Simulation summary

1. TaN(100) (cubic, clean, distorted), surface Ta atom (bonded to 5 N; 0.7 Å below the surface's top heavy atom; one of 16 alike): RPBE ΔSCF on r²SCAN+rVV10 geometries (remark: its lab check passed, but had no case like this; the thin slab distorts; the surface is metastable, as it has a lower form; the slab is probably too thin, so it may be 0.4 eV off; its calibration, in a metal, may not carry over) binding energy of the Ta 4f7/2 photoemission line (zero at the Fermi level, calibrated using one measured line) 23.68 eV
2. methylated a-SiO2 representing SiOCH, with surface densities of 2.8 nm⁻² for Si-CH3 and 1.4 nm⁻² for OH, dichlorodimethylsilane adsorbed, 1.45 nm² cell: r²SCAN+rVV10 (remark: one patch of a glass that a learned potential made; the slab may have a lower form) closest approach of the molecule's Cl to any surface H atom 2.49 Å, sum of the Bader net atomic charges over the adsorbed molecule 0.02 e
3. bismuth on the nitrogen site in freestanding monolayer h-BN: r²SCAN+rVV10 (remark: depends on the cell's size; not checked against measurements) formation energy when neutral (from solid Bi and N2 gas) 7.14 eV
4. MgO [No. 225], N_O, in its lowest form at each charge: DFT-HSE06 (remark: not checked against measurements) relaxation volume at charge +1, Fermi level at the top of the valence band 4.4 Å3, defect relaxation volume in charge state +1 at EF = E_CBM 14.8 Å3
5. the aqueous cleavage of the Y-O bond of YCl2(H2O)-OY(OH)2(H2O) (a cluster model of Y2O3) by H3PO4, 3 further explicit waters, etchant at 1 mol/L, a path on which the metal first binds the new group: ωB97M-V/SMD//B3LYP-D4 (remark: this method missed its lab check; includes the metal's uptake of water; the metal may hold too few waters; forms with a further bridge, which can be much lower, were left out) Gibbs energy ΔG of the post-reactive complex relative to the reactants at infinite separation (25 °C) -145.5 kJ/mol
6. pristine TiN (100) facet, surface Ti atom (bonded to 5 N, and to O of the adsorbate; level with the adsorbate-free surface's top heavy atom; one of 3 alike) beside reacted MeSO3H (split into CH3O2S (on Ti) and OH (on Ti)), coverage 0.86 per nm²: PBEsol ΔSCF on r²SCAN+rVV10 geometries (remark: its lab check passed, but had no case like this; other products may be lower) Ti 2p3/2 binding energy shift relative to the substrate peak 0.36 eV
7. interfacial Ti in the Mo(110)/N-TaN(0001) coincidence interface (N-terminated TaN, WC structure type), one solute atom per 1.05 nm², matched at 15:14 surface cells, rotated by 0.4°, TaN strained by 1.4% and -0.7%: RPBE (remark: not checked against measurements; an idealized interface, with no sites tried inside the TaN) E_seg,min (from a bulk Mo substitutional site, negative if bound) -0.91 eV
8. Si0.5Ge0.5(100)-(2×1) with the dangling bond of every dimer atom saturated by one H, O atom (in CO; bonded to C) of reacted CO (inserted into a surface Ge-Si bond), coverage 0.82 per nm²: r²SCAN on r²SCAN+rVV10 geometries (remark: one random arrangement of the alloy; other products may be lower; less sure, as electrons probably drifted into a level that the hole pulls down) Bader charge of O with the core hole (hole charge included) -0.69 e, Bader electron gain ΔN of the adsorbate in response to core ionization (overestimates the transferred charge) 0.78
9. atomic H adsorbed on GaAs(100)-(2×2), ending in As-S pairs, coverage 0.78 per nm²: r²SCAN+rVV10 (remark: a bond of the surface opens) net charge of the adsorbed species by Bader partitioning 0.04 e, E_vac(after adsorption) − E_vac(before adsorption) 0.00 eV, absolute Hirshfeld spin moment of the adsorbate 0.03 μ_B
10. hydroxylated monoclinic ZrO2(001), with 7.5 bridging OH per nm², reaction O-H* + O-Hf(C5H5)(NMe2)2* → (O)2Hf(C5H5)(NMe2)* + HNMe2 (later ligand exchange; following O-H* + HfCp(NMe2)3 → O-Hf(C5H5)(NMe2)2* + HNMe2; the grafted Hf is bonded to two O and one OH of the surface), 1.07 nm² cell: HSE06-D3(BJ)//r²SCAN+rVV10 (remark: not checked against measurements) overall reaction energy, products separated 0.85 eV, energy of reaction to the separated products, best of the sites examined -0.03 eV, ΔEr to the adsorbed product state, prior to desorption -0.02 eV, energy needed to release the adsorbed product into the gas phase 0.87 eV
11. non-crystalline In–Ga–Zn oxide with [In]:[Ga]:[Zn] = 1:4:1, O atom (neighbours Ga at 1.83 Å (which has 4 O), Ga at 1.87 Å (5 O), In at 2.16 Å (5 O); 3.25 Å from the defect) at an O vacancy (charge +1; the missing O was bonded to 1 Ga and 2 Zn; nearest metals Zn at 1.6 Å, Ga at 2.0 Å, Zn at 2.2 Å, Ga at 3.2 Å and In at 3.6 Å): LAK on r²SCAN geometries (remark: a learned potential made the glass; this form is never the stable one in HSE06) atomic s spin population ρs in the PAW sphere 0.003 electrons, np↑ − np↓ within the atomic PAW sphere 0.046 electrons
12. an isolated pair of neutral Ar and Pt atoms, lowest electronic state found, relative to the separate atoms: scalar-relativistic LDA (remark: not checked against measurements; lacks spin-orbit coupling, which matters here) interaction energy at a separation of 2.8 Å -0.230 eV
13. gaseous [Mo(OH)5]2: PBE0-D3(BJ) (remark: a ground state's spin is unsure) shortest Mo-O bond length (center to ligand) 1.848 Å, longest Mo–O distance from central atom to ligand 2.199 Å, IAO atomic charge at the Mo centre 1.83 e, QTAIM charge on the central Mo 2.67 e, M···M distance (M = central atom) 3.438 Å
14. porous carbon-doped oxide (SiCOH) with a methyl-to-silicon ratio of 2:3 (Si27C18O45H54 supercell), reaction Si-CH3 + HF → Si-F + CH4 of one molecule with one Si-CH3 bond, at one 1.84 Å bond picked for a low product, with the attacked Si bonded to 3 O and 1 C, and the leaving C to 3 H and 1 Si at angles of 109°, 111° and 113° to the bond: r²SCAN+rVV10 (remark: not checked against measurements; the glass is a bond-switching model) E(pre-reaction complex) − E(empty glass) − E(free molecule) -0.22 eV
15. Si22C22O33H66 supercell representing low-k OSG (SiCOH) with one terminal methyl per Si, reaction Si-O + H2O → Si-OH + H-O of one molecule with one Si-O bond, at one 1.63 Å bond picked as typical, with the attacked Si bonded to 3 O and 1 C, and the leaving O to 2 Si at an angle of 148° to the bond: PBE0-D3(BJ) on r²SCAN+rVV10 geometries (remark: the same calculation in r2SCAN+rVV10 missed its lab check on reaction energies; the glass is a bond-switching model) E(product) − E(empty glass) − E(free molecule) 0.12 eV
16. Ru(0001) (clean) vs. a-SiO2 (4.1 OH nm⁻²), initial uptake of RuO4 after the inhibitor butyl(dimethylamino)dimethylsilane (100 Pa; a layer with a one-molecule gap in each cell wherever it stays), precursor at 10 Pa: transition-state theory on optB88-vdW//r²SCAN+rVV10 (no better than guessing on published processes) (remark: r2SCAN+rVV10 missed its lab check on sticking probabilities; first steps on ideal surfaces, not a film's selectivity; one patch of a glass that a learned potential made; the slab has a lower form; this approach missed its lab check on selectivity; uptake on Ru(0001) may be too high; uptake on SiO2 may be too high) orders of magnitude by which uptake on Ru(0001) is faster than on SiO2 at 150 °C 9.8, orders of magnitude by which uptake on Ru(0001) is faster than on SiO2 at 250 °C 8.8
17. wz-AlN:Mg,V with 33.3% Mg and 16.7% V as percentages of all cation sites, stress-free, one quasi-random Al24Mg16V8N48 cell: DFT-r2SCAN (remark: the same calculation in r2SCAN+rVV10 missed its lab check) basal-plane high-frequency permittivity ε∞,11, 3 ∥ c 5.81, εzz^∞ (z ∥ c) 6.30
18. monoclinic Ga2O3, Be_Ga-H_i pair, charge 0, at a 4-fold site of Ga, Cs symmetry, atom: the defect's Be, with 4 O as neighbours: DFT-r2SCAN on-site IFC along the stiffest principal axis (rest of the lattice fixed) 19.1 eV/Å², on-site force constant along the intermediate principal axis (all other atoms fixed) 13.6 eV/Å², minimum principal value of the onsite force-constant tensor Φii (all other atoms clamped) 5.61 eV/Å²
19. CH3CCH(ads) on Al3Ta(110) with Al termination: r²SCAN+rVV10//rev-vdW-DF2 (remark: the same calculation in rev-vdW-DF2 missed its lab check on binding energies) harmonic Gibbs free energy of adsorption at 10 Pa and 200 °C -0.45 eV, harmonic Gibbs free energy of adsorption at 10 Pa and 300 °C -0.19 eV, harmonic Gibbs free energy of adsorption at 10 Pa and 400 °C 0.07 eV
20. 4H-SiC [No. 186], interstitial Cr (Cr_i) diffusion, path: the lowest for long-range travel within one plane, charge 0: DFT-HSE06 (remark: a change of spin could lower the barrier; a doubtful electronic state; not checked against measurements) migration energy 3.32 eV, activation volume for migration (positive when the barrier increases with pressure) 9.4 Å3
21. InP [No. 216], In-site As at the (111) ISF, charge 0: r²SCAN (VASP) Bader charge on As at the site closest to the fault plane 0.4 e, d_min(As–P) at the site closest to the fault plane 2.551 Å, off-center displacement of As at the site closest to the fault plane 0.02 Å, net atomic charge of As from Bader analysis, far from the fault 0.4 e, distance from As to its nearest P neighbor in the bulk-like region far from the fault 2.550 Å, off-site shift Δr(As) at a site remote from the fault 0.00 Å
22. wz-GaN:Mg,Si with 16.7% Mg and 16.7% Si as percentages of all cation sites, stress-free, one quasi-random Ga32Mg8Si8N48 cell: r²SCAN+rVV10 average Bader charge of Ga 1.66 e, average Bader charge of Mg 1.70 e, average Bader charge of Si 3.14 e, average Bader charge of N -1.91 e
23. low-density amorphous InGaZnO4 (5.24 g/cm³), O atom (neighbours Zn at 1.90 Å (which has 4 O), In at 2.08 Å (4 O), Zn at 2.16 Å (4 O), In at 2.23 Å (5 O); 3.98 Å from the defect) at an O vacancy (charge +2; the missing O was bonded to 3 In and 1 Zn; nearest metals In at 2.4 Å, In at 2.6 Å, Zn at 2.8 Å, In at 3.2 Å and Zn at 3.3 Å), 1 eV broadening, energy scale calibrated to ZnO's measured peak: r²SCAN with a full core hole (remark: not checked against measurements; a learned potential made the glass; includes a lasting rearrangement of the glass) O K-edge σ_abs at peak 1 of 3 0.95 Mb, O K-edge absorption cross section at the 2nd of 3 peaks 0.79 Mb, oxygen K-edge X-ray absorption cross section at peak 3 of 3 0.35 Mb
24. amorphous In-Ga-Zn oxide (In:Ga:Zn = 3:1:2), Ga atom (with a share of the trapped electrons; neighbours O at 1.88, 1.94 and 2.00 Å; nearest metal Zn at 2.42 Å; 4.23 Å from the defect) at interstitial H (charge -1; as a hydroxyl; nearest metals Zn at 2.4 Å, Zn at 2.4 Å, Zn at 2.5 Å, In at 2.8 Å and In at 2.9 Å): HSE06 ΔSCF on r²SCAN geometries (remark: not checked against measurements; a learned potential made the glass; metals trap two of the electrons, and in HSE06 such forms are almost never as stable as charge +1; without the cell's charged background, about 0.2 eV higher per unit of positive charge) Ga 2p core-level binding energy shift relative to the Ga average in the defect-free film -0.57 eV
25. a free-standing (101) film of 8 cation layers cut from polar orthorhombic (Pca21) HfO2, polar axis c, with 1 HCl taken up on each face per 36 Å² cell: r²SCAN+rVV10 (remark: not checked against measurements; it may have no barrier to the lower form; only metastable) ⟨q_Bader⟩ of cations in cation layer 1 (numbered from the surface that P points to) 2.61 e, ⟨q_Bader⟩ of cations in cation layer 2 (numbered from the surface that P points to) 2.65 e, ⟨q_Bader⟩ of cations in cation layer 3 (numbered from the surface that P points to) 2.66 e, ⟨q_Bader⟩ of cations in cation layer 4 (numbered from the surface that P points to) 2.66 e, ⟨q_Bader⟩ of cations in cation layer 5 (numbered from the surface that P points to) 2.67 e, ⟨q_Bader⟩ of cations in cation layer 6 (numbered from the surface that P points to) 2.67 e
26. Ta [No. 229], under a constant hydrostatic pressure of 4 GPa, in tension along [100], other stresses relaxed, stress and strain counted from the hydrostatic state: RPBE (remark: not checked against measurements) ideal tensile strength σ_ideal at the first Cauchy stress maximum 13.4 GPa, engineering tensile strain at peak stress 16.6 %
27. NH2N(ads) → NH2(ads) + N(ads) on the Ru(10-11) surface: RPBE//rev-vdW-DF2 reaction barrier measured from the adsorbed reactant 0.59 eV
28. interstitial H in amorphous Ga-Zn oxide (Ga:Zn = 1:5), charge -1, as a hydroxyl whose O is bonded to Zn at 1.98 Å, Zn at 2.12 Å, Zn at 2.25 Å, with the next O 1.78 Å from H: DFT-r2SCAN (remark: a learned potential made the glass; this method's wavenumbers just missed their lab check) harmonic vibrational frequency of the O-H stretch 3183 cm-1, oxygen–hydrogen bond length 0.994 Å, Bader charge on H 0.62 e
29. N_O in amorphous In-Ga-Zn-O (In:Ga:Zn = 1:3:2), at an O site originally bonded to Ga at 1.86 Å, Ga at 1.87 Å, Ga at 2.19 Å, In at 2.30 Å, Fermi level at the conduction band minimum, against ½N2 and ½O2: HSE06 (relaxed in HSE06) (remark: a learned potential made the glass; not checked against measurements, and a related check on crystals missed; one site in one model) ΔEf (charge 0) 4.93 eV, ΔEf (charge -1) 3.52 eV
30. gas-phase dissociation InMe3(CO) → InMe2(CO) + CH3: ωB97M-V//ωB97X-D3(BJ) (remark: not checked against measurements) bond dissociation energy at 0 K 2.79 eV
31. gaseous GaI: PBE0-D3(BJ) Ga-L bond length (L bound through I) 2.590 Å, IAO atomic charge at the Ga centre 0.23 e, QTAIM charge on the central Ga 0.55 e
32. sinoite (Si2N2O), Vac_O, charge -1, spin 1/2, about C1 symmetry: DFT-HSE06 net unpaired spin on all nitrogen atoms combined 0.26 electrons, net unpaired spin on all oxygen atoms combined 0.07 electrons, net unpaired spin on all silicon atoms combined 0.68 electrons